{"compound": "Cs₂KRbAs₆", "space_group": "Fmm2", "method": "DFT (PBEsol)", "remark": "doubtful: the cell and its end members may not have kept one structure", "enthalpy of mixing ΔH_mix from the Fmmm end members CsRbAs₃ and CsKAs₃ [meV per atom]": 1.427}